Calculated properties

When Pr2Ni3Ge5 (Ibam, no. 72) is calculated with r2SCAN, the real part of the relative permittivity at 633 nm is 1.7 and the ε″(633 nm) is 20.
When Zr2Ir4GaSi3 (P-4m2) is calculated with r2SCAN, the occupation n_4p per Ga atom is 2.3, the DOS-weighted average of E − E_F over occupied Ga 4p states is -4.29 eV, the occupation n_3p per Si atom is 2.8 and the DOS-weighted average of E − E_F over occupied Si 3p states is -4.60 eV.